Within rigid-ion Morse (force field), monoclinic Sr$_5$MgO$_6$ (space group C2/m) (biaxially strained by +2% in the (100) plane) is found to have a ΔE vs. the undeformed cell of 4.831 meV/atom and an average in-plane stress (tensile positive) of 2.397 GPa. tetragonal PbSi$_7$C$_8$ (space group P-4m2) was studied in r2SCAN+rVV10, where its formation energy from the elements equals -0.06 eV/atom. InAlP2 (space group Pmm2) was studied in PET-OMAD-S (machine-learned potential) (remark: without LO-TO splitting), where its highest phonon wavenumber at q = 0 (without LO–TO splitting) equals 442 cm-1. rhombohedral Ag$_2$Zn$_3$ (space group R-3m) was studied in LDA, where its mean density of states in a window of roughly ±0.2 eV centred on E$_F$ equals 0.214 states/eV per atom. Within PBEsol+D3(BJ), tetragonal ordered HgS$_{0.8}$Te$_{0.2}$ (space group I-4m2) (remark: doubtful: it includes the strain energy of another functional's geometry) is found to have a formation energy from the elements of -0.16 eV/atom. Within r²SCAN, rhombohedral Sc$_4$Ga$_3$N$_7$ (space group R3m) is found to have a formation energy from the elements of -1.30 eV/atom. triclinic Li$_2$CdSiSeS$_2$Te (space group P1) was studied in PET-MAD-S 1.6 (machine-learned potential), where its volume per atom equals 23.5 Å3/atom. trigonal ScAl$_5$N$_6$ (space group P3m1) was studied in optB88-vdW (remark: doubtful), where its directionally averaged hole effective mass (harmonic mean) equals 1.389 m_0. tetragonal Cu$_3$ZnGa$_2$ (space group P4/mmm) was studied in PET-OMat-S (machine-learned potential) (remark: without LO-TO splitting), where its highest phonon wavenumber at q = 0 (without LO–TO splitting) equals 185 cm-1. Within r²SCAN, tetragonal Cs$_2$PdH$_4$ (space group P4$_2$/mnm) is found to have a softest optical mode frequency at q = 0 (negative if unstable) of 32.72 cm-1, a mean high-frequency relative permittivity of 2.787, a directionally averaged long-wavelength refractive index of 1.669 and an extraordinary minus ordinary refractive index of 0.016. Within GGA-PBEsol, rhombohedral Ga$_4$Al$_3$N$_7$ (space group R3m) is found to have a static relative permittivity of 9.6. Cd5S2Se2Te (space group R3m) was studied in PET-MAD-S 1.6 (machine-learned potential), where its stiffness matrix element C44 equals 13.89 GPa, its Poisson's ratio (Hill) equals 0.355, its longitudinal wave velocity of the polycrystalline aggregate equals 3.646 km s⁻¹, its transverse wave speed c$_T$ in a polycrystalline solid equals 1.730 km s⁻¹ and its Debye characteristic temperature from elastic data equals 189.7 K. Within r²SCAN, tetragonal Zr$_2$N$_2$O (space group I4/mmm) (biaxially strained by +0.8% in the (001) plane) is found to have a unit-cell parameter a of 4.046 angstrom, a cell length c of 10.98 angstrom, a theoretical density of 4.184 g cm⁻³, a ⟨d$_{NN}$⟩ of 2.045 angstrom, a distance from zirconium to the closest atom in its first coordination shell of 1.962 angstrom and a longest Zr bond length in the first coordination shell of 2.169 angstrom. Within HISS, tetragonal ordered Sc$_2$Hf$_{0.5}$Ti$_{0.5}$In$_3$ (space group I4/mmm) (remark: doubtful: the cells may be in different spin or electronic states, so their differences needn't come from the stated change) is found to have a mean density of states in a window of roughly ±0.4 eV centred on E$_F$ of 0.316 states/eV per atom. rhombohedral CaReF$_6$ (space group R-3) was studied in LDA, where its magnetic moment per atom equals 0.38 μ_B/atom. Within HLE17, orthorhombic ordered Ba$_{0.5}$Sr$_{0.5}$CaGe (space group Pmn2$_1$) (lattice parameters set to BaSrCa$_2$Sn$_2$ values) is found to have a calculated smallest valence-to-conduction band gap at the same k-point of 0.715 eV.